First-principles data

GaAs (F-43m) with Mn on 3.12% of the Ga sites (6.9×10²⁰ cm⁻³) (periodic array of neutral dopants, at the undoped r2SCAN lattice, site symmetry -43m, no spin-orbit coupling) was studied in TASK on r2SCAN geometries (remark: not checked against measurements), where its mean energy of the minority-spin Mn d level in the conduction band above the valence band edge equals 2.61 eV, its bottom of the Mn d level in the conduction band in the minority-spin channel, referenced to the valence band maximum equals 2.22 eV, its upper band edge of the Mn d level (minority spin) in the CB above the VB edge equals 3.25 eV, its occupation of the minority-spin Mn d state in the CB equals 0.0 % and its share on Mn of the minority-spin Mn d level in the conduction band equals 43 %.